Calculated properties

SnSi4C2Ge3 (space group Cm); PBEsol; density of states within about 0.2 eV of the Fermi level: 0.074 states/eV per atom
HfSi3C2Ge2 (space group P3m1, trigonal); SCAN; density of states within about 0.2 eV of the Fermi level: 0.274 states/eV per atom
molybdenum phosphide (space group P-6m2, hexagonal); SCAN; density of states within about 0.2 eV of the Fermi level: 0.355 states/eV per atom; mean Fermi velocity: 6.568 10⁵ m/s
bcc ruthenium; r2SCAN; density of states within about 0.2 eV of the Fermi level: 1.789 states/eV per atom; mean Fermi velocity: 4.031 10⁵ m/s
CoNiB2 (space group P4/mmm); r2SCAN; density of states within about 0.2 eV of the Fermi level: 0.453 states/eV per atom; mean Fermi velocity: 3.579 10⁵ m/s
β′-AgMg; revPBE; density of states within about 0.2 eV of the Fermi level: 0.300 states/eV per atom; mean Fermi velocity: 12.71 10⁵ m/s
NaCl-type tin arsenide; LDA (VWN) (remark: doubtful); density of states within about 0.2 eV of the Fermi level: 0.333 states/eV per atom
GaInNSb (space group R3m, rhombohedral); PBEsol (remark: doubtful); density of states within about 0.2 eV of the Fermi level: 0.177 states/eV per atom